DFT results

| Compound | Symmetry | Theory | Remark | Result |
|---|---|---|---|---|
| C₂Pd₃ | C2/m, No. 12 | r2SCAN | the magnetic order is undecided | magnetic moment 0.09 μB per atom |
| BaHfLa₃O₁₂ScY₂ | P1, No. 1 | r2SCAN | - | density 6.51 g/cm³; energy above competing phases 31 meV/atom; cohesive energy 7.06 eV/atom |
| Ge₅Mn₆SiTa₃Ti₃ | P6̄2m, No. 189 | r2SCAN | - | formation energy -0.49 eV per atom |
| GaMnPo₂ | P3̄m1, No. 164 | r2SCAN | - | density 6.69 g/cm³; energy above competing phases -7 meV/atom; cohesive energy 2.90 eV/atom; states at Fermi level 0.01 per eV per atom |